Simulation summary

crystal	symmetry	case	functional	remark	ω_max(Γ) [cm-1]
Al2Tl2SSe3	P3m1	(0001) biaxial strain, ε = -3%	PET-OMat-S (machine-learned potential)	without LO-TO splitting	388
Sn3N4	R-3m	-	AM05	without LO-TO splitting	630
B2 IrAl	Pm-3m	-2.25% uniaxial strain along [001]	DFT (LDA)	without LO-TO splitting	302
TiSiC2	P-4m2	-	MACE-MPA-0 (machine-learned potential)	without LO-TO splitting	634